Formula & Symmetry & System & Functional & Remark & Result & experiment \\
\hline
SrCaAgMg & Pm & 1 + 1 superlattice & GGA-PBEsol & - & volume 31.3 Å³ per atom & - \\
KBaP & F-43m & - & HSE & - & lattice constant a 7.633 Å; density 3.097 g/cm³; mean distance to the nearest neighbour 3.305 Å; mean distance from K to its 4 nearest neighbours 3.305 Å & - \\
NiAs-type TiS & - & - & WC & - & density of states within about 0.4 eV of the Fermi level 0.642 states/eV per atom & - \\
Cr$_{3}$Sn & P6$_{3}$/mmc & - & MGGAC & - & density of states within about 0.4 eV of the Fermi level 0.780 states/eV per atom & - \\
PdPtB & P2/m & 2 + 2 superlattice & r²SCAN & - & formation energy -0.29 eV per atom & - \\
MnCo$_{3}$Al$_{2}$Ga$_{2}$ & P4mm & 2/2 superlattice & DFT-LDA & - & volume 11.4 Å³ per atom & - \\
LuScSe2 & P-6m2 & 2 + 2 superlattice & PET-MAD-S 1.6 (machine-learned potential) & - & volume 21.4 Å³ per atom & - \\
ScCu$_{2}$Al$_{3}$ & P6/mmm & - & r²SCAN-L & doubtful: it includes the strain energy of another functional's geometry & formation energy -0.36 eV per atom & - \\
CaMg$_{2}$InO & P4/mmm & - & r²SCAN & - & volume 18.5 Å³ per atom & - \\
HgInGaS$_{4}$ & P2 & 2/2 superlattice & HSE06@PBE & - & calculated band gap 2.29 eV & HgInGaS4 (hexagonal): band gap 2.41 eV \\
BaGaBi & P3m1 & - & HSE & - & formation energy -0.70 eV per atom & - \\
Ga$_{4}$P$_{2}$AsSb & I$\bar{4}$ & - & SevenNet-0 (machine-learned potential) & - & bulk modulus 62 GPa & - \\
BaLaLuO$_{2}$ & P4/mmm & 1/1 superlattice & SevenNet-0 (machine-learned potential) & - & shear modulus (Hill average) 9.83 GPa; Young's modulus (Hill average) 27.21 GPa; Poisson's ratio (Hill average) 0.385; longitudinal speed of sound in a polycrystal 2.987 km/s; transverse speed of sound in a polycrystal 1.294 km/s; elastic Debye temperature 144.4 K & - \\
Pb$_{2}$CdSnSe$_{2}$S$_{2}$ & P2/m & 2/2 superlattice & DFT-LDA & doubtful: it includes the strain energy of another functional's geometry & formation energy -0.58 eV per atom & - \\
MnFeB & P4/nbm & 2 + 2 superlattice & GGA-PBEsol & - & formation energy -0.42 eV per atom & - \\
Hf$_{2}$CoPd & Amm2 & - & GGA-PBEsol & - & formation energy -0.54 eV per atom & - \\
TiPt$_{4}$ & R$\bar{3}$m & - & EAM (force field) & - & volume 15.4 Å³ per atom & - \\
Ir$_{4}$CoPtNi$_{2}$ & P$\bar{4}$m2 & 2/2 superlattice & r²SCAN & - & volume 13.0 Å³ per atom & - \\
MoWSiGe$_{3}$ & Amm2 & 1/1 superlattice & r²SCAN & - & volume 14.6 Å³ per atom & - \\
Ir$_{3}$NiAu & P2/c & 2/2 superlattice & r²SCAN & - & density of states within about 0.4 eV of the Fermi level 0.988 states/eV per atom; spin polarisation near the Fermi level -12.88 %; largest spin moment on one atom 0.833 μB & - \\
BaSrOTe & Pma2 & 2 + 2 superlattice & GGA-PBEsol & - & hole mass (harmonic mean over directions) 0.644 m_e & - \\
Cr2Ru5Rh5 & Pmmm & 1 + 1 superlattice & r²SCAN & - & density of states within about 0.4 eV of the Fermi level 1.104 states/eV per atom & - \\
Mn$_{4}$Fe$_{2}$AlGa & Pmmm & 1/1 superlattice & AM05 & - & density of states within about 0.4 eV of the Fermi level 0.946 states/eV per atom; spin polarisation near the Fermi level 12.14 %; largest spin moment on one atom 1.919 μB & - \\
CaRhGeN & P4/nmm & - & PBEsol+DMFT & - & largest lasting moment of a d shell in the paramagnet 0.028 μB; largest instantaneous moment of a d shell 1.097 μB; mass enhancement of the quasiparticles 1.043 & - \\